r2SCAN+rVV10 run on CsKNi3As3 (Amm2) finished: net spin moment = 0.00 Bohr magnetons per atom
r2SCAN run on PbFCl-type ClFSr finished: net spin moment = 0.00 Bohr magnetons per atom